First-principles data

Q: What does r2SCAN + Landauer transport give for Si substituting for Co at the Σ3 (112)[1-10] symmetric tilt grain boundary in fluorite CoSi2 (with 2.89 solute atoms per square nanometre) (remark: this method missed its lab check on pure metals' clean boundaries; the solute changed the boundary's structure; may not be converged)?
A: The specific resistance added to the clean boundary's is 0.12 fΩ m², the specific resistance is 1.83 fΩ m², the mean electron reflection probability is 59.8 % and the Landauer conductance per area is 0.3266 ×10¹⁵ S/m².

Task: estimate the r2SCAN result for a H interstitial paired with substitutional C on the Al site in α-alumina (charge +2, C1 symmetry, local vibrational mode: the 3rd highest of 6) (remark: may depend on the cell's size and k-points).
Answer: share of the mode's kinetic energy (on the defect's C) 0.74, share of the mode's kinetic energy (on an O 1.29 Å from the defect's C, the highest in share of 3 such) 0.15, share of the mode's kinetic energy (on an O 1.29 Å from the defect's C, the 2nd highest in share of 3 such) 0.05, share of the mode's kinetic energy (on an O 1.29 Å from the defect's C, the 3rd highest in share of 3 such) 0.04 and angle of the motion from the c axis (for the defect's C) 90 degrees

Q: What does RPA+rSE@PBEsol//r2SCAN+rVV10 give for H2O adsorbed on α-cristobalite SiO2(101) with 4.9 NH2 per nm² (coverage 0.61 per nm², intact) (remark: not checked against measurements; the surface is metastable, as it has a lower form)?
A: The adsorption energy (negative if bound) is -0.53 eV.

Task: estimate the r2SCAN-D4//ωB97X-D3(BJ) result for the reaction ZrF3(OH)(g) + e⁻ → ZrF3⁻(g) + OH(g) (remark: not checked against measurements).
Answer: thermochemical threshold energy at 0 K 4.59 eV

Task: estimate the B2GP-PLYP-D3(BJ)//ωB97X-D3(BJ) result for the gas-phase dissociative ionization e⁻ + SiEt → Si⁺ + C2H5 + 2 e⁻ (remark: not checked against measurements).
Answer: thermochemical threshold energy at 0 K 10.73 eV

Q: What does r2SCAN ΔSCF on r2SCAN+rVV10 geometries give for a surface Mo atom (bonded to 10 Mo, and to N of the adsorbate; 0.1 Å above the adsorbate-free surface's top heavy atom) beside intact adsorbed NF3 on Mo(110) (clean surface) (θ = 0.89 nm⁻²) (remark: its lab check passed, but had no case like this; at best metastable, as a reacted form is lower)?
A: The core-level Mo 3d5/2 binding energy (from the Fermi level, calibrated to one measured line) is 227.69 eV, the core-level Mo 3d5/2 binding-energy shift (relative to the substrate's own line) is -0.21 eV, the initial-state part of the Mo 3d5/2 shift (relative to the substrate's own line) is -0.08 eV and the final-state (screening) part of the Mo 3d5/2 shift (relative to the substrate's own line) is -0.13 eV.

Q: What does rev-vdW-DF2 give for a 4-layer stack of InSe in AbbA CaaC BccB CbbC stacking (sites lettered from the bottom, anions in capitals) (remark: not checked against measurements)?
A: The lattice constant (fixed at the lone layer's) is 4.035 Å, the interlayer binding energy (per interface) is 15.74 meV/Å², the electrostatic potential step (vacuum above minus below) is 10.1 mV and the out-of-plane 2D polarization (positive upward) is 0.089 pC/m.

Task: estimate the PBEsol ΔSCF on r2SCAN+rVV10 geometries result for an F atom (in F2Si; bonded to Si; one of 2 alike) of reacted SiF2 (turned into F2H2NSi (with NH2 from the slab, on Si)) on β-Si3N4 (0001) facet functionalized with NH2 at 6.0/nm² and NH at 6.0/nm² (θ = 0.67 nm⁻²) (remark: not checked against measurements; other products may be lower).
Answer: core-level F 1s binding-energy shift (relative to F bonded to Si in gaseous SiF2) -3.07 eV

Q: What does HSE06 give for substitutional Co on the Ga site in InGaZnO4 (IGZO) (P2/m, No. 10) (ordered cations, ground-state configuration in each charge state) (remark: the spin is unsure; not checked against measurements)?
A: The transition level above valence band (+1/0) is 0.43 eV, the pressure coefficient of the transition level's height above the valence band (+1/0) is 5 meV/GPa and the pressure coefficient of the transition level's depth below the conduction band (+1/0) is 18 meV/GPa.

Task: estimate the optB88-vdW//rev-vdW-DF2 result for F adatom on Ir(111) precovered with 2.9 I atoms per nm² (cell cross-section 1.03 nm^2) (remark: the same calculation in rev-vdW-DF2 missed its lab check on clean surfaces).
Answer: adsorption energy (negative if bound) -3.87 eV and change in adsorption energy from the clean surface (positive if weaker) -0.25 eV

Q: What does ωB97M-V/C-PCM//B3LYP-D4 give for the reaction in which H2O2 in water oxidizes the indium–arsenic bond of the InAs model cluster InCl2(H2O)-AsH2 (multistep oxidation in 1 M etchant with 3 extra explicit solvent waters) (remark: this method missed its lab check; B3LYP-D4 and ωB97M-V disagree, so the saddle may be misplaced; probably too high, as this functional overestimates saddles with a long O-O bond; the metal has fewer neighbors than in many solids, so may react far more easily than its film; the metal may hold too few waters; ωB97M-V's barriers on metals are below measured ones)?
A: The Gibbs energy barrier at 25 °C (largest rise from the reactants or any minimum reached first) is 114.6 kJ/mol and the log10 of the Eyring rate per bond in s⁻¹ (25 °C, 1 mol/L of etchant) is -7.3.

Task: estimate the HSE06 on r2SCAN geometries result for an In atom (bonded to 5 O; 3.84 Å from the defect) at an O vacancy (charge 0; the missing O was bonded to 1 In and 3 Ga; nearest metals In at 1.5 Å, Ga at 1.6 Å, Ga at 2.7 Å, Ga at 2.7 Å and Ga at 3.1 Å) in amorphous In-Ga oxide (In:Ga = 1:1) (remark: such values missed their lab check, which had only other elements; a learned potential made the glass; includes a lasting rearrangement of the glass).
Answer: quadrupole coupling C_Q of ¹¹⁵In -132 MHz